Computed values

| Compound | Space group | Method | Result |
|---|---|---|---|
| Mg5Ag4Bi | P4/mmm, tetragonal | DFT (r2SCAN) | modulus of rigidity (G) 17 GPa; Young's modulus 47 GPa |
| MgSiAsP | I212121, orthorhombic | r2SCAN, of the electrons alone, at long wavelengths | birefringence 0.064; index of refraction (n) 2.861 |